Formula & Space group & Functional & Result \\
\hline
tetragonal BeCd$_{4}$Te$_{5}$ & I-4, no. 82 & Boltzmann equation in r²SCAN+rVV10 & relative coherence contribution to the lattice thermal conductivity at room temperature (BTE, r2SCAN) 2.53 %; κ$_{lat}$ anisotropy (most conductive over least conductive direction) at room temperature in r2SCAN with a dispersion correction 1.16; κ$_{lat}$ along the lowest-conductivity axis (T = 300 K, r2SCAN+rVV10) 3.26 W/(m K); mean fractional phonon linewidth ⟨Γ/ω⟩ at room temperature from vdW-corrected r²SCAN 1.4 %; mean κ$_{lat}$ at room temperature obtained by solving the phonon Boltzmann equation with r2SCAN force constants 3.62 W/(m K) \\
orthorhombic GaSbSe$_{3}$ & Pnma, no. 62 & G₀W₀@r²SCAN & G0W0 Fermi surface complexity factor for electrons 1; smallest principal electron effective mass (G₀W₀) 0.40 m0; G0W0 electron effective mass along the heaviest direction 1.00 m0; assured electron complexity factor (G0W0) 1; assured DOS mass m$_{d}$* for electrons from G₀W₀ 0.51 m0 \\